DFT results

The (110) surface of zinc-blende AlAs (space group F-43m) (12.2 Å film) was studied in PBE, where its electron affinity equals 4.3 eV. In the lab, AlAs (zincblende, F-43m) shows an electron affinity of 3.5 eV (298 K).
CdGeS2 (space group Pm) was studied in MACE-MPA-0 (machine-learned potential), where its volume equals 21 Å³/atom.
Within PBE0, In2Al2AsPSb2 (space group Pm, monoclinic) is found to have a theoretical band gap of 1.3 eV.
The (11-20) surface of KYS2 (space group R-3m) (6.1 Å film) was studied in HSE06@PBE, where its electron affinity equals 1.9 eV.
Within r2SCAN, Al incorporated on the Pb sublattice (Al_Pb) in hunchunite (Au2Pb) (1 in 8) is found to have a lattice constant a of 8.004 Å, a mean distance from the doped site to its 16 nearest neighbours of 3.306 Å and a change in volume per atom of -1.508 %.
Within r2SCAN, the (100) surface of Cd2SeTe (space group P4/nmm) (4.2 Å film) is found to have an electron affinity of 4.0 eV.
Within PBE, ordered In0.4Al0.6P (100) (space group Imm2, orthorhombic) (6.0 Å film) is found to have a theoretical smallest direct gap of 0.812 eV.
Within PBE+D3(BJ), a neutral P interstitial (P_i) in AlBNP (space group R3m, rhombohedral) (28-atom cell) (remark: doubtful: the moment doesn't fit the electron count, so bands are partly filled on this k-mesh) is found to have a net spin moment of the cell of 0.759 μB and a largest spin moment on one atom of 0.141 μB.
Within PBE0@PBE, a nanosheet of Hf2ZrSe6 (space group C2/m, monoclinic) (2 layers) is found to have a theoretical band gap of 1.8 eV.
Within r2SCAN, S incorporated on the B sublattice (S_B) (4-fold site) in oP10-CrB4 (6.25% S) is found to have a density of states within about 0.4 eV of the Fermi level of 0.234 states/eV per atom.
Vanadium incorporated on the Nb sublattice in NbSi2 (space group P3_112, trigonal) (1 in 9) was studied in PBEsol, where its lattice constant a equals 4.748 Å, its lattice constant c equals 6.545 Å, its mean distance from the doped site to its 10 nearest neighbours equals 2.639 Å and its change in volume per atom equals -1.332 %.
Within HSE06@PBE, the (110) surface of sinoite (Si2N2O) (18.9 Å film) is found to have an ionization potential of 7.7 eV.